Calculated properties

Ti₂Ge₃Si (102) (Pmma) by PBEsol => work function Φ 4.72 eV
AgCuZnGeTe₄ (I4̄) by r2SCAN+rVV10 => V/N 28.4 Å^3/atom
Li₂Mg₆Al (C2/m) by r2SCAN => net magnetization 0.00 μB/atom
TlY₃N₂ (P6₃/mmc), neutral V_N center, in the nitrogen-rich limit by r2SCAN => defect formation enthalpy ΔHf 4.63 eV
zircon (ZrSiO₄) by r2SCAN's bands and phonons, by Fröhlich's formula => Fröhlich α (electron or hole, whichever is larger) with r2SCAN phonons 4.7
SrTh₃N₄ (P6₃/mmc), spin polarization neglected by r2SCAN => formation enthalpy -1.61 eV per atom
CsYMo₂O₈ (P2/c) by G0W0 from r2SCAN, before the exciton => theoretical Eg (G0W0, no excitonic correction) 5.91 eV
Ba2HfO4 (Pbam) by r2SCAN => shear modulus μ 45 GPa, modulus of elasticity 117 GPa
MnAl₃ (101̄0) (P6̄m2) by r2SCAN => surface energy 1.31 J m-2
Ba₂RhAg (0001) (P6₃/mmc) by r2SCAN (remark: on (0001), next to Ba and Rh) => dissociative chemisorption energy of N₂ with fragments on neighbouring sites at the r²SCAN level 1.38 eV
BaPd₂Ga (010) (Pnma) by r2SCAN+rVV10 => surface energy 0.85 J m-2
Sr₄FeRh₂O₉ (P321) by r2SCAN (remark: the magnetic order is undecided) => net magnetization 0.00 μB/atom
Mg₂RhZn₃ (022̄1) (R3̄m) by r2SCAN => surface energy 1.32 J m-2
CdBeSe₂ (210) (Pna2₁) by r2SCAN => surface energy 0.39 J m-2
InSb₃O₆ (112̄0) (R3̄) by r2SCAN+rVV10 => ionisation energy I at the semilocal level 5.67 eV, electron affinity at the semilocal level 3.02 eV
Ca7SnMo8O32 (I-4), element: Sn by r2SCAN, harmonic => lowest zone-centre optical mode frequency calculated with r2SCAN (negative if imaginary) 51 cm-1, max. phonon frequency at q = 0 (r2SCAN, without NAC) 897 cm-1, softest cell-doubling zone-boundary phonon in r2SCAN (imaginary frequencies given as negative) 29 cm-1, wavenumber of the largest imaginary mode at the r²SCAN level (written as negative, 0 if absent) 0 cm-1, phonon cutoff frequency from r2SCAN 908 cm-1, mean phonon wavenumber at the r²SCAN level 368 cm-1
Y₂PdGe (P2₁/m) by r2SCAN+rVV10 => D_calc 6.51 g/cm³, decomposition energy (negative if stable) 9 meV atom⁻¹, cohesive energy Ec 5.28 eV per atom, DOS at the Fermi level 0.17 per eV per atom
Co2VTe2 (Pnma) by r2SCAN+rVV10 (remark: the magnetic order is undecided) => largest atomic magnetic moment 1.17 μ_B, magnetic polarization J 0.00 T, absolute DOS spin polarization at EF 0.00 %
Co₂CrAl (110) (Fm3̄m) by r2SCAN (remark: on (110), N next to Co and Cr, H to Co) => DFT-r2SCAN reaction barrier for NH₃ dissociation from the adsorbed molecular precursor 0.79 eV, ETS for NH₃ dissociation in r2SCAN -0.374 eV
Sc6CuAl3 (C2/m) by r2SCAN => incompressibility 78 GPa
MgSi₂₃ (Pm3̄n), Bᵢ center by r2SCAN (remark: with one Si atom pushed out of its site) => partial atomic volume of a single added B atom -3.2 Å3
CaSn₄Te₅ (R3̄m) by HSE06 => theoretical electronic band gap 0.57 eV
Sc₃S (011) (Cmcm) by r2SCAN+rVV10 => surface energy 1.29 J m-2
Ti₃NiZn₂ (P4/mmm) by r2SCAN => net magnetization 0.24 μB/atom
ThSc₂ (R3̄m) by r2SCAN => V/N 27.1 Å^3/atom
HfTa₃N₆ (001) (P2₁/m) by r2SCAN => adsorption energy of intact H₂O (r²SCAN) -1.33 eV
orthorhombic Gd₂TiO₅ by HSE06 => theoretical electronic band gap 5.21 eV
VMnCo₄Si₂ (R3̄m) by r2SCAN => largest atomic magnetic moment 3.27 μ_B, magnetic polarization J 1.05 T, absolute DOS spin polarization at EF 100 %, lowest energy among non-FM spin configurations, referenced to FM 54 meV per magnetic atom
defect chalcopyrite HgIn₂Te₄ by G0W0 from r2SCAN => theoretical Eg,dir − Eg (G0W0, no excitonic effects) 0.00 eV
LaGeSi (I41md), (112) surface by RPBE => DFT-RPBE adsorption energy E_ads of H -0.01 eV
La₃HgO (101) (Imma) by r2SCAN+rVV10 => surface energy 1.05 J m-2
Cd₃Te₂S (P3m1) by HSE06 => theoretical Eg (direct) 0.99 eV, bandgap calculated with spin–orbit coupling (SOC) 0.69 eV